{"compound": "W3MoO12", "space_group": "P4/mmm", "method": "SevenNet-0 (machine-learned potential)", "lowest Γ-point phonon frequency excluding acoustic modes (imaginary reported as negative) [1/cm]": -228.7}
{"compound": "Si2N2O", "space_group": "Cmc2_1, orthorhombic", "method": "DFT-PBEsol", "lowest Γ-point phonon frequency excluding acoustic modes (imaginary reported as negative) [1/cm]": 175.5}
{"compound": "ordered In0.5Ga1.5NAs", "space_group": "Pm, monoclinic", "method": "SevenNet-l3i5 (machine-learned potential)", "lowest Γ-point phonon frequency excluding acoustic modes (imaginary reported as negative) [1/cm]": 59.54}
{"compound": "CuSO4", "space_group": "F-43m, cubic", "method": "DFT-PBE", "lowest Γ-point phonon frequency excluding acoustic modes (imaginary reported as negative) [1/cm]": -134.1}
{"compound": "Ni3ZrGeSi3", "space_group": "Pm, monoclinic", "method": "MACE-MPA-0 (machine-learned potential)", "lowest Γ-point phonon frequency excluding acoustic modes (imaginary reported as negative) [1/cm]": 99.11}
{"compound": "Cu2SnSiO4", "space_group": "P-3m1", "method": "SevenNet-l3i5 (machine-learned potential)", "lowest Γ-point phonon frequency excluding acoustic modes (imaginary reported as negative) [1/cm]": 50.70}
{"compound": "VSi", "space_group": "Cmmm, orthorhombic", "method": "DFT-PBEsol", "lowest Γ-point phonon frequency excluding acoustic modes (imaginary reported as negative) [1/cm]": -66.06}
{"compound": "HfSiC2", "space_group": "P6_3mc, hexagonal", "method": "PET-OMAD-S (machine-learned potential)", "lowest Γ-point phonon frequency excluding acoustic modes (imaginary reported as negative) [1/cm]": 26.48}
{"compound": "Al3Ga3P5As", "space_group": "P3m1, trigonal", "method": "GFN1-xTB (tight binding)", "lowest Γ-point phonon frequency excluding acoustic modes (imaginary reported as negative) [1/cm]": 41.93}
{"compound": "MnCrSi2", "space_group": "Pmn2_1, orthorhombic", "method": "PET-OMat-S (machine-learned potential)", "lowest Γ-point phonon frequency excluding acoustic modes (imaginary reported as negative) [1/cm]": 127.3}
{"compound": "CdZn3O4", "space_group": "P3m1", "system": "on the lattice of MgZn3O4", "method": "DFT-PBEsol", "lowest Γ-point phonon frequency excluding acoustic modes (imaginary reported as negative) [1/cm]": 22.49}
{"compound": "HfTiO4", "space_group": "Pmc21", "system": "+1.5% biaxial strain in the (100) plane", "method": "DFT-r2SCAN", "lowest Γ-point phonon frequency excluding acoustic modes (imaginary reported as negative) [1/cm]": 37.75, "relative permittivity ε_r (electronic contribution, averaged over directions)": 3.428, "directionally averaged long-wavelength refractive index": 1.851, "observed": "HfTiO4 (orthorhombic, Pbcn): refractive index 2.08 (film, at 550 nm, as deposited, XPS Hf:Ti 0.48:0.52)"}
{"compound": "Ni2PtFe", "space_group": "Pmmm, orthorhombic", "method": "SevenNet-l3i5 (machine-learned potential)", "lowest Γ-point phonon frequency excluding acoustic modes (imaginary reported as negative) [1/cm]": 77.15}
{"compound": "ordered Ta0.5Nb0.5Ni3", "space_group": "P4/mmm, tetragonal", "method": "PET-OMat-S (machine-learned potential)", "lowest Γ-point phonon frequency excluding acoustic modes (imaginary reported as negative) [1/cm]": 112.2}
{"compound": "Al2Co", "space_group": "P-3m1, trigonal", "method": "SevenNet-0 (machine-learned potential)", "lowest Γ-point phonon frequency excluding acoustic modes (imaginary reported as negative) [1/cm]": 186.8}
{"compound": "CoZrSi4", "space_group": "Amm2, orthorhombic", "method": "PET-OMat-S (machine-learned potential)", "lowest Γ-point phonon frequency excluding acoustic modes (imaginary reported as negative) [1/cm]": -32.31}
{"compound": "BiGaAl2Sb4", "space_group": "P-4m2", "method": "DFT-PBE", "lowest Γ-point phonon frequency excluding acoustic modes (imaginary reported as negative) [1/cm]": 26.07}
{"compound": "V2HfGeO8", "space_group": "P-4m2, tetragonal", "method": "SevenNet-l3i5 (machine-learned potential)", "lowest Γ-point phonon frequency excluding acoustic modes (imaginary reported as negative) [1/cm]": -88.39}
{"compound": "ZnCdGaIn3O8", "space_group": "R3m", "method": "DFT-PBEsol", "lowest Γ-point phonon frequency excluding acoustic modes (imaginary reported as negative) [1/cm]": 80.64}
{"compound": "VNbN2", "space_group": "Pmm2, orthorhombic", "method": "DFT-PBE", "lowest Γ-point phonon frequency excluding acoustic modes (imaginary reported as negative) [1/cm]": 255.3}
{"compound": "GaN", "system": "under biaxial strain of +3.6% in the (11-20) plane", "method": "DFT-PBEsol", "lowest Γ-point phonon frequency excluding acoustic modes (imaginary reported as negative) [1/cm]": 134.7}
{"compound": "AlN", "system": "[11-20] axis strained by -2.25%, remaining dimensions unchanged", "method": "DFT-PBE", "lowest Γ-point phonon frequency excluding acoustic modes (imaginary reported as negative) [1/cm]": 230.9, "relative permittivity ε_r (electronic contribution, averaged over directions)": 4.505, "observed": "unstrained AlN (P63mc): electronic permittivity 4.6"}
{"compound": "LiBiOS", "space_group": "P4/nmm, tetragonal", "method": "vdW-DF-cx", "lowest Γ-point phonon frequency excluding acoustic modes (imaginary reported as negative) [1/cm]": 70.90}
{"compound": "AgNa7B4O10", "space_group": "P1, triclinic", "method": "MACE-MPA-0 (machine-learned potential)", "lowest Γ-point phonon frequency excluding acoustic modes (imaginary reported as negative) [1/cm]": 61.58}